Calculated properties

* CaZrAs2 (space group R-3m, No. 166): TPSS calculated band gap E_g 0.00 eV
* Ni7Ge2Si2 (space group P3m1, No. 156), at 2 GPa: PBEsol calculated band gap E_g 0.00 eV
* MgS (space group P63mc, No. 186), -0.75% biaxial strain in the (11-20) plane: HSE06 calculated band gap E_g 4.56 eV
* Mg2Cd2HgS5 (space group R3m, No. 160), -2.25% uniaxial strain along [0001]: HSE06 calculated band gap E_g 1.97 eV
* In3ScO6 (space group R3), on the lattice of In3GaO6: HSE06 calculated band gap E_g 3.74 eV
* AuCuGa2O4 (space group P-6m2), at 9 GPa: HSEsol calculated band gap E_g 1.56 eV
* AuBiSe2 (space group P3m1): HSE06 calculated band gap E_g 0.00 eV
* LuAlO3 (space group R-3c, No. 167): PBE0 calculated band gap E_g 7.71 eV
* ordered W0.5Mo0.5S2, two-dimensional (2D) nanosheet: LDA calculated band gap E_g 1.86 eV
* LaY3Pt4Bi4 (space group Cm), -1.2% biaxial strain in the (001) plane: PBE calculated band gap E_g 0.00 eV
* LaFeS3 (space group Pm-3m): revPBE calculated band gap E_g 0.00 eV
* RuNiGe2 (space group P4/mmm), +3.6% shear strain between [110] and [001]: PBE calculated band gap E_g 0.00 eV
* lonsdaleite (C) (space group P63/mmc), -2% biaxial strain in the (0001) plane: PBEsol calculated band gap E_g 2.80 eV [expt.: unstrained C (phase not stated): band gap 5.4 eV]
* MoPt (space group P-6m2, No. 187), -1% biaxial strain in the (0001) plane: PBEsol calculated band gap E_g 0.00 eV
* In2Ga2SeSTe2, two-dimensional (2D) nanosheet: PBE calculated band gap E_g 1.55 eV
* CaMgF4 (space group Cmc21, No. 36): r2SCAN calculated band gap E_g 7.34 eV